First-principles data

Q: What does r²SCAN+rVV10 give for the reaction BuSH → SBu* + H* (by S-H scission; BuSH = butanethiol) on bare Rh(111) (0.99 nm² cell) (remark: r2SCAN+rVV10's magnetism here may be an artefact)?
A: The S–H separation at the saddle point for the bond that breaks is 1.48 Å, the lower bound for the imaginary normal-mode frequency of the first-order saddle point is 98 cm^-1 and the zero-point energy of the transition state less that of the separated reactants is -0.09 eV.

Q: What does r²SCAN+rVV10 give for the reaction ethanedithiol → C2H5S2* + H* (by S-H scission; ethanedithiol = 1,2-ethanedithiol) on clean W(110) (supercell area of 1.13 nm²)?
A: The S–H separation at the saddle point for the bond that breaks is 1.52 Å and the lower bound for the imaginary normal-mode frequency of the first-order saddle point is 1023 cm^-1.